First-principles data

Within r2SCAN, C11b MoSi2 with As substituted on Si sites at the (114)[1-10] symmetric tilt grain boundary (substitutional at a Si site 3.5 Å from the GB plane, one solute per 0.81 nm²) (remark: not checked against measurements) is found to have a segregation energy E_seg (zero: solute substituting in bulk MoSi2, negative: bound) of -0.16 eV.